Simulation summary

* tetragonal SnNi2Sc2 (space group P4/mbm): anisotropic Eliashberg theory in r2SCAN superconducting temperature by anisotropic Eliashberg theory in r2SCAN 0.7 K
* orthorhombic Th3CaP4 (space group Cmmm): anisotropic Eliashberg theory in r2SCAN superconducting temperature by anisotropic Eliashberg theory in r2SCAN 0.0 K
* hexagonal SnZnLu (space group P6_3/mmc): anisotropic Eliashberg theory in r2SCAN superconducting temperature by anisotropic Eliashberg theory in r2SCAN 0.0 K
* HoNiGe3 (space group Cmmm): anisotropic Eliashberg theory in r2SCAN superconducting temperature by anisotropic Eliashberg theory in r2SCAN 0.9 K
* monoclinic Sc4GeTe3 (space group P2/c): anisotropic Eliashberg theory in r2SCAN superconducting temperature by anisotropic Eliashberg theory in r2SCAN 0.0 K
* orthorhombic ZnTi2B2 (space group Cmmm): anisotropic Eliashberg theory in r2SCAN superconducting temperature by anisotropic Eliashberg theory in r2SCAN 0.0 K
* orthorhombic CuZr4O2 (space group Cmcm): anisotropic Eliashberg theory in r2SCAN superconducting temperature by anisotropic Eliashberg theory in r2SCAN 2.1 K
* SnNb2C MAX phase: anisotropic Eliashberg theory in r2SCAN superconducting temperature by anisotropic Eliashberg theory in r2SCAN 1.4 K [measured: superconducting temperature = 7.8 K]
* cubic ordered Sr0.5Ca0.5Al2 (space group F-43m): anisotropic Eliashberg theory in r2SCAN superconducting temperature by anisotropic Eliashberg theory in r2SCAN 0.4 K
* tetragonal W2B (space group I4/m): anisotropic Eliashberg theory in r2SCAN superconducting temperature by anisotropic Eliashberg theory in r2SCAN 5.9 K [measured: W2B (θ-CuAl2 type, I4/mcm): superconducting temperature = 3.22 K]
* Sc3RuB7 (space group Cmcm): anisotropic Eliashberg theory in r2SCAN superconducting temperature by anisotropic Eliashberg theory in r2SCAN 0.0 K
* Ti4AlCO2 (space group P63/mmc): anisotropic Eliashberg theory in r2SCAN superconducting temperature by anisotropic Eliashberg theory in r2SCAN 3.9 K
* hexagonal Ru7B3 (space group P6_3mc): anisotropic Eliashberg theory in r2SCAN superconducting temperature by anisotropic Eliashberg theory in r2SCAN 11.9 K [measured: superconducting temperature = 2.58 K]
* hexagonal Pb2ZnZr6 (space group P-62m): anisotropic Eliashberg theory in r2SCAN superconducting temperature by anisotropic Eliashberg theory in r2SCAN 1.1 K
* orthorhombic TaScC (space group Pmmn): anisotropic Eliashberg theory in r2SCAN superconducting temperature by anisotropic Eliashberg theory in r2SCAN 0.0 K
* ErNiRu (space group Imma): anisotropic Eliashberg theory in r2SCAN superconducting temperature by anisotropic Eliashberg theory in r2SCAN 0.7 K